Compound, Symmetry, Case, Method, Result
Ni₃MgO₇, P1̄, -, r²SCAN, volume 10.4 Å³ per atom
ZnSc₂B₆, Cmmm, -, r²SCAN, volume 9.7 Å³ per atom
KGaAs4, Pnma, "temperature: 900, bands: hse06, carriers: holes, doping: 19", perturbation theory (r2SCAN), "electronic permittivity, as AMSET was given it 9.3"
Al₂BaO₄, P3̄1m, -, r2SCANh, "electronic permittivity 2.84; lowest optical vibration at Γ 74 cm⁻¹; highest vibration at Γ, with the longitudinal shift 1016 cm⁻¹"
Na4LiAgAl2F12, R3, -, r²SCAN, net magnetic moment 0.00 μB per atom
Sn5GeSi2, I-4, -, HSE, calculated least direct gap 0.34 eV
NbS₂, C2/m, -, rev-vdW-DF2, volume 19.1 Å³ per atom
Tm2O3, Ia-3, "wavelength: 213, thickness: 1200, diameter: 40, bias: 3, gap: HSE06, bands: semilocal", AMSET (on r2SCAN's bands), mobility of electrons in the photodiode 112.2 cm²/(V s); mobility of holes in the photodiode 16.4 cm²/(V s)
AlMn₃, I4/mmm, -, r²SCAN, bulk modulus 100 GPa
Be₂Si₂C₃, I4̄m2, -, G0W0 from r2SCAN, calculated least direct gap by G0W0 with spin-orbit coupling 2.72 eV; calculated excess of the least direct gap over the band gap by G0W0 with spin-orbit coupling 0.90 eV
ScYTe₂Se₂, P2₁/c, temperature: 300, r²SCAN, share of the heat-carrying phonons' scattering that is by four-phonon collisions at 300 K by the Boltzmann equation in r2SCAN 12.7 %; free path beyond which half of the heat is carried at 300 K by the Boltzmann equation in r2SCAN 2.3 nm
AgTlI₂, I4/mcm, -, "r2SCAN+rVV10, harmonic", lowest phonon among the waves that double the cell (negative if imaginary) by r2SCAN 21 cm⁻¹; highest phonon at Γ without the LO shift by r2SCAN 133 cm⁻¹; lowest optical phonon at Γ (negative if imaginary) by r2SCAN 23 cm⁻¹; mean phonon frequency by r2SCAN 62 cm⁻¹; zero-point energy by r2SCAN 11.5 meV per atom; ratio of the lowest phonon gap's upper edge to its lower (1 if there is no gap) by r2SCAN 1